Computed values

1. NiAl [Pm-3m], I trapped at a vacancy of Al: PBEsol on rescaled r2SCAN geometries (remark: not checked against measurements; the lowest interstitial has a host atom off its site, which may take a high barrier to reach; the small cell strains the interstitial, raising its energy; the lone vacancy reconstructs, with one Ni atom moved from its own site to a site of Al) log10 of the vacancies per host atom needed to trap half of the I (100 °C) -88.7, log10 of the vacancies per host atom needed to trap half of the I (400 °C) -48.1, log10 of the vacancies per host atom needed to trap half of the I (800 °C) -29.2